First-principles data

GGA-PBEsol run on Al5Ni2 (R-3m) finished: density of states within about 0.4 eV of the Fermi energy = 0.410 states/eV per atom
r²SCAN run on Mo3WS4Te4 (Pm) (remark: doubtful: the average over energy may be far from the value at the Fermi level itself, and can even change the other way) finished: density of states within about 0.4 eV of the Fermi energy = 0.311 states/eV per atom
r²SCAN run on L12 Rh3Ti, neutral vacant rhodium site (VRh), 32-atom host supercell finished: density of states within about 0.4 eV of the Fermi energy = 0.870 states/eV per atom
vdW-DF run on TiTa2C3 (Immm), neutral vacant carbon site (VC) (site 2 of 2), 30-atom host supercell finished: density of states within about 0.4 eV of the Fermi energy = 0.310 states/eV per atom
GGA-PBEsol run on CSi7 (P1), neutral carbon antisite on the silicon site (CSi) (site 7 of 7), (001) biaxial strain ε = -0.75% (indexed on the ordered crystal's axes), 32 atoms per cell finished: density of states within about 0.4 eV of the Fermi energy = 0.098 states/eV per atom
GGA-PBEsol run on VMo3N4 (P-3m1), under -1% of biaxial strain in the (0001) plane finished: density of states within about 0.4 eV of the Fermi energy = 0.409 states/eV per atom
r²SCAN run on ordered Zr0.5Ti0.5Si2 (Amm2), neutral vacant titanium site (VTi), 30-atom host supercell finished: density of states within about 0.4 eV of the Fermi energy = 0.236 states/eV per atom
revPBE run on InAlNiCo (I4/mmm) finished: density of states within about 0.4 eV of the Fermi energy = 0.525 states/eV per atom, spin polarization P close to the Fermi level = -0.11 %, maximum site-projected spin moment = 0.639 μ_B
optB88-vdW run on ordered Si0.5Ge0.3Sn0.2 (R3m), antimony replacing tin (SbSn) (next to 4 Si), 16.7% Sb doping finished: density of states within about 0.4 eV of the Fermi energy = 0.209 states/eV per atom
GGA-PBEsol run on ZnAl3 (P6_3/mmc) finished: density of states within about 0.4 eV of the Fermi energy = 0.403 states/eV per atom, ΔE_mix vs. P63/mmc Al and P63/mmc Zn = 47.52 meV/atom
GGA-PBEsol run on YCoGa5 (P4/mmm) finished: density of states within about 0.4 eV of the Fermi energy = 0.345 states/eV per atom
r²SCAN run on P-AlTi3C finished: density of states within about 0.4 eV of the Fermi energy = 0.600 states/eV per atom
optB88-vdW run on PtSeTe (P3m1) finished: density of states within about 0.4 eV of the Fermi energy = 0.325 states/eV per atom
GGA-PBE run on V2Si3C5 (P3m1) finished: density of states within about 0.4 eV of the Fermi energy = 0.392 states/eV per atom, spin polarization P close to the Fermi level = 7.65 %, maximum site-projected spin moment = 0.125 μ_B
TPSS run on Cr2MoO9 (Cmmm) (remark: doubtful) finished: density of states within about 0.4 eV of the Fermi energy = 0.343 states/eV per atom
GGA-PBEsol run on PdRuSi4 (R-3m), neutral silicon antisite on the palladium site (SiPd), 24-atom host supercell finished: density of states within about 0.4 eV of the Fermi energy = 0.362 states/eV per atom
GGA-PBE run on C14 Ru2Sc finished: density of states within about 0.4 eV of the Fermi energy = 1.065 states/eV per atom
r²SCAN run on Ti2ZrN3 (I4/mmm), molybdenum replacing titanium (MoTi), 1-in-10 replacement finished: density of states within about 0.4 eV of the Fermi energy = 0.380 states/eV per atom
GGA-PBEsol run on bcc antimony (remark: doubtful) finished: density of states within about 0.4 eV of the Fermi energy = 0.624 states/eV per atom
GGA-PBEsol run on In2Cu3Pd3 (Pmm2) finished: density of states within about 0.4 eV of the Fermi energy = 0.324 states/eV per atom
GGA-PBE run on TaS2, sheet, under +1% of biaxial strain in its plane (remark: doubtful) finished: density of states within about 0.4 eV of the Fermi energy = 0.622 states/eV per atom
GGA-PBEsol run on Sc4C3N (Pm-3m) finished: density of states within about 0.4 eV of the Fermi energy = 0.576 states/eV per atom, largest normal-mode wavenumber at the simulation cell's Brillouin-zone center = 493.5 1/cm, mixing energy relative to ScN and ScC in the Fm-3m structure = 25.87 meV/atom
GGA-PBEsol run on rutile vanadium dioxide, antimony replacing vanadium (Sb_V), 1-in-8 replacement finished: density of states within about 0.4 eV of the Fermi energy = 0.470 states/eV per atom, spin polarization P close to the Fermi level = 74.07 %, total spin moment m_s of the cell = 7.963 μ_B, maximum site-projected spin moment = 0.999 μ_B
MS2 run on CuTi (Amm2) finished: density of states within about 0.4 eV of the Fermi energy = 0.969 states/eV per atom